DFT results

[rev-vdW-DF2] BH2 adsorbed on Ru(0001) precovered with 6.9 Cl per nm², 1.02 nm² cell: shortest interfacial B–Ru bond, adsorbate B to surface Ru = 2.12 Å, shortest interfacial H–Ru bond, adsorbate H to surface Ru = 1.71 Å, maximum B-H bond length within the adsorbate = 1.39 Å